{"formula": "CsMgRuCl6", "sg": "P312, No. 149", "xc": "r²SCAN+rVV10", "heat of formation [eV/atom]": -1.63}